HSE06 predicts that the (Ge_Al + Zn_Al) complex in sapphire (Al2O3) (charge +1, spin 1/2, about C1 symmetry, nucleus: Al with 6 O at 1.85 to 1.95 Å, 1.86 Å from the atom with the most spin) (remark: the isotropic part lacks core polarization) has an aluminum-27 A-tensor principal value closest to zero of -10.4 MHz, a ²⁷Al principal hyperfine constant A_ii (middle in magnitude) of -10.4 MHz and a largest-magnitude principal value of the ²⁷Al hyperfine tensor of -11.7 MHz. HSE06 predicts that a Cr_Al center in AlN (charge -1, spin 2, about C3v symmetry, nucleus: Al with 4 N at 1.86 to 1.91 Å, 3.08 Å from the atom with the most spin, mean of 3 alike) (remark: the isotropic part lacks core polarization) has an aluminum-27 A-tensor principal value closest to zero of 3.58 MHz, a ²⁷Al principal hyperfine constant A_ii (middle in magnitude) of 3.95 MHz and a largest-magnitude principal value of the ²⁷Al hyperfine tensor of 5.52 MHz.